DFT results

compound	symmetry	case	functional	remark	formation energy per atom [eV/atom]	measured
BiIn3S6 (bismuth indium sulfide)	P2_1/m	-	r2SCAN	-	-0.66	-
Cu8SiGe	P4/m	-	PBEsol	-	-0.06	-
intermetallic CaAg2Ga	Pnma	-	r2SCAN+rVV10	doubtful: it includes the strain energy of another functional's geometry	-0.32	-
Sr2CuPAs	Cmc21	-	PBEsol	-	-0.82	-
intermetallic TaCo5Al4	P4/mmm	-	HSE06	doubtful: it includes the strain energy of another functional's geometry	-0.37	-
intermetallic Zr5FeZn4	P4/mmm	-	r2SCAN	-	-0.27	-
Sc3PdGe3	C2/m	-	r2SCAN	-	-0.93	-
Fe6Mn2Co	R-3	-	PET-OMat-S (machine-learned potential)	-	0.04	-
Y2HfP3 (yttrium hafnium phosphide)	I4/mmm	-	r2SCAN	-	-1.69	-
Cu1 Fe1 O6 Sb2	R3	-	PBEsol	-	-1.17	-
Ge3 Nb2 Si3 W1	C2	-	PBEsol	-	-0.41	-
intermetallic PdHg	P2_13	-	HSE06	doubtful: it includes the strain energy of another functional's geometry	-0.29	PdHg (P4/mmm): formation enthalpy -0.245 eV/atom
S1 Sb6 Se3 Te5	Cm	nanosheet, 1 layer	r2SCAN+D3(BJ)	-	-0.12	-
Hf3TaS2Se6	P2/m	sheet, 1 layer	rev-vdW-DF2	doubtful: it includes the strain energy of another functional's geometry	-1.22	-
MoSi2-type OsAl2	-	-	HSE06	doubtful: it includes the strain energy of another functional's geometry	-0.74	-
Ta3Nb3S8	Pm	-	r2SCAN	-	-1.23	-
Ba8 I4 S1 Se1 Te2	Immm	-	r2SCAN	-	-1.95	-
intermetallic Mn3Rh	Pm-3m	-	r2SCAN	doubtful: it includes the strain energy of another functional's geometry	0.42	-
KLi2F3 (potassium lithium fluoride)	I4/mmm	-	LDA	doubtful: it includes the strain energy of another functional's geometry	-3.03	-
FrSeO2F	P21/m	-	PBEsol	-	-1.56	-
LiTlCl4 (lithium thallium chloride)	C2/m	-	MACE-MPA-0+D3(BJ) (machine-learned potential)	-	-1.28	-
HfZrCl8 (hafnium zirconium chloride)	P2	-	PET-OMat-S+D3(BJ) (machine-learned potential)	-	-2.13	-
C1 S2 Se3 Y6	C2/m	-	optB86b-vdW	doubtful: it includes the strain energy of another functional's geometry	-1.85	-
Nb2RhCo	P4/mmm	-	r2SCAN-L	doubtful: it includes the strain energy of another functional's geometry	-0.20	-